Simulation summary

BiS2 (C2/m), O on S's site, site 4i at 0.16 0 0.84, in the growth that favours it most by r2SCAN+rVV10 with HSE06 band edges → defect formation energy E^f for a mid-gap Fermi level 0.86 eV